{"compound": "gas-phase abstraction Ir(acac)3 + H → Ir(CH3C(O)CHC(CH2)O)(acac)2 + H2", "system": "acac: acetylacetonate", "method": "ωB97X-D3(BJ)", "r(C–H) of the reacting bond in the first reactant [Å]": 1.10, "first-reactant Mayer bond order for the C–H bond that undergoes reaction": 0.96, "Hirshfeld charge of Ir in the first reactant [e]": 0.36, "reaction-centre C charge in the first reactant by Hirshfeld partitioning [e]": -0.11}
{"compound": "the gas-phase abstraction Rh(EtCp)(cod) + OH → Rh(cyclo[CH2CH2CHCHCH2CHCHCH])(EtCp) + H2O", "system": "cod: 1,5-cyclooctadiene", "method": "ωB97X-D3(BJ)", "r(C–H) of the reacting bond in the first reactant [Å]": 1.10, "first-reactant Mayer bond order for the C–H bond that undergoes reaction": 0.93, "Hirshfeld charge of Rh in the first reactant [e]": 0.35, "reaction-centre C charge in the first reactant by Hirshfeld partitioning [e]": -0.08}
{"compound": "prereactive complex in the gas-phase abstraction reaction of O atoms with Ti(CH3)Cl3 forming Ti(CH2)Cl3 and OH", "system": "triplet", "method": "ωB97X-D3(BJ)", "C–H distance (bond broken in the reaction) [Å]": 1.09, "C-H Mayer bond order (bond broken by the reaction)": 0.96, "distance between the O and H atoms that become bonded in the reaction [Å]": 2.72, "Mayer bond order for the oxygen–hydrogen bond established in the course of the reaction": 0.00}
{"compound": "gas-phase Ni(dmap)2 + CH3 ⟶ Ni(CH3N(CH3)CH2CH(CH2)O)(dmap) + CH4", "system": "dmap: 1-dimethylamino-2-propoxide", "method": "ωB97X-D3(BJ)", "r(C–H) of the reacting bond in the first reactant [Å]": 1.10, "first-reactant Mayer bond order for the C–H bond that undergoes reaction": 0.96, "Hirshfeld charge of Ni in the first reactant [e]": 0.17, "reaction-centre C charge in the first reactant by Hirshfeld partitioning [e]": -0.13}